[r2SCAN+rVV10] RuBi3 (Pnma): mass per unit volume = 11.06 g/cc, energy of cohesion = 3.53 eV atom⁻¹, density of states at the Fermi energy = 0.418 per eV per atom
[r2SCAN] Mo₂CoNiPt₃ (I4mm): mass per unit volume = 15.17 g/cc, formation energy with respect to competing phases = 79 meV/atom, energy of cohesion = 5.58 eV atom⁻¹, density of states at the Fermi energy = 0.82 per eV per atom
[r2SCAN+rVV10] CsNaMn₂P₂ (P4/nmm): mass per unit volume = 4.05 g/cc, formation energy with respect to competing phases = 6 meV/atom, energy of cohesion = 3.34 eV atom⁻¹
[r2SCAN] Re₄OsC (R-3m): mass per unit volume = 20.05 g/cc, formation energy with respect to competing phases = 301 meV/atom, energy of cohesion = 7.43 eV atom⁻¹, density of states at the Fermi energy = 0.71 per eV per atom
[r2SCAN+rVV10] Fe2Ga2Te5 (Pmmn): mass per unit volume = 5.62 g/cc, energy of cohesion = 3.34 eV atom⁻¹, density of states at the Fermi energy = 0.504 per eV per atom
[r2SCAN] Mn₂Be₁₄Al₃ (P-6m2): mass per unit volume = 3.01 g/cc, energy of cohesion = 3.81 eV atom⁻¹, density of states at the Fermi energy = 0.20 per eV per atom
[r2SCAN] GeN (Pnnm): mass per unit volume = 4.90 g/cc, energy of cohesion = 4.37 eV atom⁻¹
[r2SCAN+U] LiMgNiMoO₄ (I-4m2): mass per unit volume = 5.40 g/cc, formation energy with respect to competing phases = 47 meV/atom
[r2SCAN+rVV10] NbNi₂As₃ (Pnma): mass per unit volume = 7.98 g/cc, formation energy with respect to competing phases = 112 meV/atom, energy of cohesion = 4.67 eV atom⁻¹, density of states at the Fermi energy = 0.55 per eV per atom
[r2SCAN] Co₇Ge (Im-3m): mass per unit volume = 8.92 g/cc, energy of cohesion = 4.63 eV atom⁻¹, density of states at the Fermi energy = 0.776 per eV per atom
[r2SCAN] Y2MoN3 (Pnma): mass per unit volume = 6.82 g/cc, formation energy with respect to competing phases = 58 meV/atom, energy of cohesion = 6.18 eV atom⁻¹
[r2SCAN+rVV10] Cu₂HfRuS₅ (P1), NSP calculation: mass per unit volume = 5.94 g/cc, energy of cohesion = 4.95 eV atom⁻¹, density of states at the Fermi energy = 0.55 per eV per atom